{"formula": "GaInNd2", "sg": "P4/mmm", "xc": "r²SCAN", "magnetic moment per atom [μB per atom]": 1.96}
{"formula": "As2CdLaLi", "sg": "P3m1", "case": "(0001) in-plane biaxial strain of +0.75%", "xc": "mTASK", "remark": "doubtful", "electron effective mass [mₑ]": 0.72}